Sb-site Pb (7-fold site) in monoclinic Ba5Sb4 in P21/c (1-in-16 replacement) was studied in r²SCAN (remark: doubtful: differences from other cells or methods may come from unequal k-meshes, smearings or other settings), where its largest local magnetic moment (spin contribution) equals 0.417 μB.